DFT results

formula & system & method & Mg(center)–H(ligand) distance [Å] & Mg–N separation [Å] & bond angle ∠(H–Mg–N) [degrees] \\
\hline
gaseous MgH(NEt2) & name: (diethylamido)hydridomagnesium & ωB97X-D3(BJ) & 1.700 & 1.906 & 180 \\